rhodium monosilicide (Pnma, #62), vacancy-mediated migration of iridium, replacing rhodium, paired with a rhodium vacancy, b the shortest and c the longest axis by r2SCAN meta-GGA → Bader charge of Ir (at the transition state) -1.70 e, magnetic moment of Ir (at the transition state) 0 μB, relaxation volume (at the transition state) -0.4 Å³, shortest Ir-Si distance (at the transition state) 2.25 Å
CH₃ adsorbed on the Al/Ru-terminated RuAl(110) surface by r²SCAN+rVV10//rev-vdW-DF2 (remark: the same calculation in rev-vdW-DF2 missed its lab check; the slab's lower magnetic state isn't used) → adsorption energy (negative if bound) -2.17 eV, formation energy (against CH4(g) and H2(g)) 0.18 eV
CuZn (Pm-3m), in tension along [111], other stresses relaxed by RPBE (remark: the same calculation in r2SCAN missed its lab check; in r2SCAN an instability sets in before the peak) → ideal tensile strength (first peak of the true stress) 12.1 GPa
monoclinic zirconium(IV) oxide (P2₁/c, #14), Os_Zr, charge +3, spin 1/2, about C1 symmetry, nucleus: Os with 7 O at 1.82 to 2.20 Å, part of the defect and with the most spin by HSE06 hybrid DFT (remark: transition-metal guests' couplings missed their lab check; the orbital term is left out, and may be large; the isotropic part lacks core polarization; in a test radical the isotropic part was over 25% off the all-electron value) → axial ¹⁸⁹Os hyperfine coupling b (A∥ = a + 2b) 79.5 MHz
Pt₂Al₃ (P-3m1, #164), isolated [0001] wire in vacuum, 0.81 nm in diameter,, 17 atoms per unit cell, composition Al₁₀Pt₇, T = 300 K, transport along the wire axis by r2SCAN meta-GGA (remark: not checked against measurements) → ballistic conductance 4.25 G₀, ballistic conductance per cross-sectional area 0.632 ×10¹⁵ S/m², ratio to the bulk's ballistic conductance per area 1.97, ratio to the bulk's conductivity (at the same constant relaxation time) 1.31
(101) surface of α-cristobalite SiO₂ with a single-silanol density of 4.9 nm⁻², P atom (in C2H6O3P; bonded to 3 O, and to O of the surface) of the adsorbed product of the step O-H* + PO(OMe)3 → O-PO(OMe)2* + MeOH, adsorbate coverage of 0.61 per nm² by HSE06 ΔSCF on r²SCAN+rVV10 geometries (remark: its lab check passed, but had no case like this; the product may have lower forms) → core-level P 2p3/2 binding energy (from the vacuum level of the adsorbate-free surface, calibrated to one measured line) 140.36 eV
clean β-Si₃N₄(0001) slab, C atom (bonded to 3 H and N; one of 6 alike) of intact adsorbed HfCp(NMe2)3, adsorbate coverage of 0.67 per nm² by r²SCAN on r²SCAN+rVV10 geometries (remark: the surface is metastable, as it has a lower form; partly dissociated, with a bond stretched by over 18%; at best metastable, as a reacted form is lower) → Bader charge of C (ground state) 0.38 e, Bader charge of C (with the core hole, counting its charge) -0.74 e, adsorbate's gain of Bader electrons with the core hole (which overstates the charge transfer) 0.21, range of the initial-state C 1s shifts over the like atoms (highest less lowest) 0.47 eV
wurtzite BeO (P63mc), vacancy of O next to interstitial H, charge +1, C3v symmetry, local vibrational mode: the highest of 2, 2-fold degenerate by HSE06 at r²SCAN's lattice (remark: the H fills the vacancy; may lie within the host's longitudinal optical band) → harmonic wavenumber 1142 cm-1
Cl/Si₀.₅Ge₀.₅(100)-(2×1) with two Cl per dimer, one on each atom, O atom (in OH; bonded to H, and to Si of the surface) of reacted H2O2 (split into 2 × OH (on Si)), adsorbate coverage of 0.82 per nm² by r²SCAN on r²SCAN+rVV10 geometries (remark: one random arrangement of the alloy; other products may be lower) → Bader charge of O (ground state) -1.44 e, Bader charge of O (with the core hole, counting its charge) -1.02 e, adsorbate's gain of Bader electrons with the core hole (which overstates the charge transfer) 0.25
short-circuited NiSi₂(110)/HfO₂(001)/NiSi₂(110) capacitor with a ferroelectric Pca2_1 film, 8 cation planes thick, fluorite-type NiSi2 strained to fit the film, abrupt single-domain model, polarization counted from cubic fluorite, polarized from bottom to top, with one O moved from the film's outermost layer into the electrode at the top interface, one per 79 Å², neutral cell by r²SCAN+rVV10 (remark: not checked against measurements) → number of electrons that the defect gives the bottom electrode's own atoms (Bader) -0.29, number of electrons that the defect gives the top electrode's own atoms (Bader) -0.12, Bader charge of the moved O -1.60 e, depth of the moved O past the electrode's first metal plane 2.41 Å
bare Ru(0001) slab, one impact of a neutral 50 eV Ar atom, impacting along the normal, in-plane distances 0.77 Å from the uppermost Ru and 1.30 Å from an Ru 2.0 Å below the top, at 0 K by r²SCAN+rVV10 on r²SCAN geometries (remark: not checked against measurements; one trajectory, not a mean) → lasting energy change (of the relaxed slab and whatever left it, at rest, over the untouched slab and the free projectile) 3.98 eV
carborundum (P6₃mc, #186), substitutional As on the Si site at the Si-core vacancy-type Frank partial, 4H polytype, b = 1/4[0001], line direction ⟨11-20⟩, fault plane (0001), lowest-energy core found, one defect every 12.3 Å along the line by dielectric-dependent r²SCAN hybrid on r²SCAN geometries (remark: the same calculation in r2SCAN missed its lab check in Si) → binding energy to the dislocation (positive if they attract, charge +1) 1.02 eV